| compound | symmetry | system | theory | remark | result |
|---|---|---|---|---|---|
| Os₂Zr (101̄0) | P6₃/mmc, hexagonal | 4.5-Å-thick slab | r²SCAN | - | nearest-neighbor distance averaged over all atoms 2.629 Å; slab thickness between the outermost nuclei 3.104 Å; minimum distance between any two atoms 2.410 Å |
| Ti₂FeS₂Se₂ (001) | C2/m, monoclinic | 10.5-Å-thick slab | GGA-PBEsol | doubtful | nearest-neighbor distance averaged over all atoms 2.333 Å; slab thickness between the outermost nuclei 9.957 Å; minimum distance between any two atoms 2.271 Å |
| Si₂CGe (112̄0) | R3m, rhombohedral | 10.0-Å-thick slab | GGA-PBEsol | - | nearest-neighbor distance averaged over all atoms 2.020 Å; slab thickness between the outermost nuclei 10.21 Å; minimum distance between any two atoms 1.833 Å |
| 2H-TaS2 | P63/mmc | sheet, 4 layers | PBE+D3(BJ) | - | nearest-neighbor distance averaged over all atoms 2.467 Å; thickness between the outermost atoms 20.75 Å; mean interlayer spacing ⟨d⟩ 5.868 Å |
| TaReS2Te2 | Imm2 | (110) surface, 5.1 Å film | GGA-PBEsol | - | nearest-neighbor distance averaged over all atoms 2.455 Å; slab thickness between the outermost nuclei 4.496 Å; minimum distance between any two atoms 2.305 Å |
| PtNiSi2 | Pmc21 | (010) surface, 11.7 Å film | GGA-PBE | - | nearest-neighbor distance averaged over all atoms 2.336 Å; slab thickness between the outermost nuclei 10.42 Å; minimum distance between any two atoms 2.286 Å |
| γ-lithium aluminum oxide (001) | - | 4.7-Å-thick slab | GGA-PBEsol | - | nearest-neighbor distance averaged over all atoms 1.732 Å; slab thickness between the outermost nuclei 3.344 Å; minimum distance between any two atoms 1.669 Å |
| CdTaVO6 | Cm | (010) surface, 3.7 Å film | GGA-PBEsol | - | nearest-neighbor distance averaged over all atoms 1.824 Å; slab thickness between the outermost nuclei 2.809 Å; minimum distance between any two atoms 1.663 Å |
| tin antimonide (100) | P4/mmm, tetragonal | 18.6-Å-thick slab | GGA-PBE | - | nearest-neighbor distance averaged over all atoms 3.051 Å; slab thickness between the outermost nuclei 15.63 Å; minimum distance between any two atoms 2.982 Å |
| HfSiC₂ (112̄0) | P3m1, trigonal | 8.2-Å-thick slab | GGA-PBEsol | - | nearest-neighbor distance averaged over all atoms 1.944 Å; slab thickness between the outermost nuclei 6.708 Å; minimum distance between any two atoms 1.758 Å |
| rocksalt strontium oxide (110) | Fm3̄m, cubic | 3.6-Å-thick slab | GGA-PBEsol | - | nearest-neighbor distance averaged over all atoms 2.290 Å; slab thickness between the outermost nuclei 1.599 Å; minimum distance between any two atoms 2.290 Å |
| ZnHgS₂ (112̄0) | R3m, rhombohedral | 4.0-Å-thick slab | GGA-PBEsol | - | nearest-neighbor distance averaged over all atoms 2.305 Å; slab thickness between the outermost nuclei 2.574 Å; minimum distance between any two atoms 2.242 Å |
| PtSnS₄ | P2/m, monoclinic | two-dimensional structure, 2L | PBE+D3(BJ) | - | nearest-neighbor distance averaged over all atoms 2.427 Å; thickness between the outermost atoms 8.173 Å; mean interlayer spacing ⟨d⟩ 5.354 Å |
| simple cubic germanium (111) | Pm3̄m, cubic | 7.7-Å-thick slab | GGA-PBEsol | - | nearest-neighbor distance averaged over all atoms 2.565 Å; slab thickness between the outermost nuclei 5.848 Å; minimum distance between any two atoms 2.523 Å |
| dhcp Al | P63/mmc | (0001) surface, 7.1 Å film | GGA-PBE | - | nearest-neighbor distance averaged over all atoms 2.840 Å; slab thickness between the outermost nuclei 4.738 Å; minimum distance between any two atoms 2.840 Å |
| NiSi | - | (001) film, about 8 Å thick, with Ti for the outermost Ni | GGA-PBEsol | - | nearest-neighbor distance averaged over all atoms 2.281 Å; thickness between the outermost atoms 7.249 Å; nearest-neighbour distance from a substitution site to the rest of the slab 2.515 Å |
| magnesium metasilicate (001) | C2/m, monoclinic | 5.6-Å-thick slab | GGA-PBE | - | nearest-neighbor distance averaged over all atoms 1.696 Å; slab thickness between the outermost nuclei 4.322 Å; minimum distance between any two atoms 1.590 Å |
| Zn4S2SeTe | Cm | (010) surface, 6.1 Å film | GGA-PBE | - | nearest-neighbor distance averaged over all atoms 2.365 Å; slab thickness between the outermost nuclei 4.711 Å; minimum distance between any two atoms 2.279 Å |
| Al₄InP₃As₂ (010) | Cm, monoclinic | 4.0-Å-thick slab | GGA-PBE | - | nearest-neighbor distance averaged over all atoms 2.360 Å; slab thickness between the outermost nuclei 2.880 Å; minimum distance between any two atoms 2.302 Å |
| CuNiCo (100) | Imm2, orthorhombic | 6.2-Å-thick slab | GGA-PBEsol | - | nearest-neighbor distance averaged over all atoms 2.377 Å; slab thickness between the outermost nuclei 4.958 Å; minimum distance between any two atoms 2.298 Å |
| orthorhombic barium iodide (010) | - | 5.4-Å-thick slab | GGA-PBE | - | nearest-neighbor distance averaged over all atoms 3.486 Å; slab thickness between the outermost nuclei 3.418 Å; minimum distance between any two atoms 3.486 Å |
| RuCoSi2 | P21 | (100) surface, 9.1 Å film | GGA-PBEsol | - | nearest-neighbor distance averaged over all atoms 2.298 Å; slab thickness between the outermost nuclei 7.933 Å; minimum distance between any two atoms 2.279 Å |
| Ga₂RhRu (110) | Fm3̄m, cubic | 8.5-Å-thick slab | GGA-PBEsol | - | nearest-neighbor distance averaged over all atoms 2.547 Å; slab thickness between the outermost nuclei 6.519 Å; minimum distance between any two atoms 2.517 Å |
| Ta₂PdS₄Se₂ | Cm, monoclinic | two-dimensional structure, 1-layer | PBE+D3(BJ) | - | nearest-neighbor distance averaged over all atoms 2.435 Å; thickness between the outermost atoms 3.844 Å; a 3.280 Å; lattice constant b 18.33 Å |